{"formula": "Ga5 Zn1 Zr2", "sg": "Cmmm", "xc": "hybrid DFT (HSE06)", "formation energy [eV per atom]": -0.4}
{"formula": "La3Y2LuSb3As3", "sg": "Cm", "xc": "DFT (r2SCAN)", "formation energy [eV per atom]": -1.6}
{"formula": "Cd2AsCl", "sg": "I-42d", "xc": "DFT (PBEsol)", "formation energy [eV per atom]": -0.4}
{"formula": "MgCoGa", "sg": "I4mm", "xc": "hybrid DFT (HSE06)", "remark": "doubtful", "formation energy [eV per atom]": -0.2}